Crystal & Symmetry & System & Theory & Remark & Result \\
\hline
Al$_2$CuPt$_2$ & P3m1, No. 156 & - & HSE06 & - & softest optical mode frequency at q = 0 (negative if unstable) 105.5 cm-1 \\
PbSO & P2$_1$2$_1$2, No. 18 & - & LDA & - & softest optical mode frequency at q = 0 (negative if unstable) 17.45 cm-1 \\
1T-niobium(IV) selenide & - & - & GFN1-xTB (tight binding) & - & softest optical mode frequency at q = 0 (negative if unstable) 103.3 cm-1 \\
Rh$_6$NbV & P4/mmm, No. 123 & - & PBEsol & - & softest optical mode frequency at q = 0 (negative if unstable) 124.9 cm-1; phonon-limited basal-plane resistivity at 300 K 10.01 uOhm cm; c-axis ρ$_e$-ph at 300 K 9.733 uOhm cm; electron-phonon coupling strength λ 0.270; mean free path l$_e$ of conduction electrons at 300 K 11.04 nm \\
K2NaLiZn2S4 & C222 & - & r2SCAN & - & softest optical mode frequency at q = 0 (negative if unstable) 67.36 cm-1; average electronic part of the relative permittivity 4.099; mean long-wavelength refractive index 2.025 \\
CdHgZn2S4 & R3m & -4.5% uniaxial strain along [11-20] & HSE06 & - & softest optical mode frequency at q = 0 (negative if unstable) 27.94 cm-1 \\
PdGe$_2$ & Pnnm, No. 58 & - & r2SCAN & - & softest optical mode frequency at q = 0 (negative if unstable) 59.93 cm-1 \\
MnV$_2$ & I4/mmm, No. 139 & -0.5% isotropic strain within the (110) plane & PBEsol & - & softest optical mode frequency at q = 0 (negative if unstable) 228.1 cm-1 \\
MgHgZnSe3 & P3m1 & -3% biaxial strain in the (11-20) plane & r2SCAN & - & softest optical mode frequency at q = 0 (negative if unstable) 25.24 cm-1 \\
Al$_2$Hf & Cmmm, No. 65 & - & BLYP & - & softest optical mode frequency at q = 0 (negative if unstable) 113.5 cm-1 \\
NiPtLa$_2$B$_2$N$_2$ & P$\bar{4}$m2, No. 115 & - & HSE06 & - & softest optical mode frequency at q = 0 (negative if unstable) 104.0 cm-1 \\
AlZr$_2$ & I4/mcm, No. 140 & uniaxial strain ∥ [100]: +1.5% & PBEsol & - & softest optical mode frequency at q = 0 (negative if unstable) 81.14 cm-1 \\
wolframite-type nickel(II) molybdate & - & -2% isotropic strain within the (001) plane & MACE-MPA-0+D3(BJ) (machine-learned potential) & not the ground state & softest optical mode frequency at q = 0 (negative if unstable) 94.35 cm-1 \\
kesterite-type ZnCu$_2$GeTe$_4$ & - & - & r2SCAN & - & softest optical mode frequency at q = 0 (negative if unstable) 56.46 cm-1 \\
4H-tin(IV) sulfide & - & +5.4% [0001]/[1$\bar{1}$00] shear strain & r²SCAN+D3(BJ) & - & softest optical mode frequency at q = 0 (negative if unstable) 20.73 cm-1 \\
SnInAg & P2/m, No. 10 & - & PBEsol & - & softest optical mode frequency at q = 0 (negative if unstable) 35.55 cm-1; electron-phonon coupling strength λ 0.656; mean free path l$_e$ of conduction electrons at 300 K 7.686 nm \\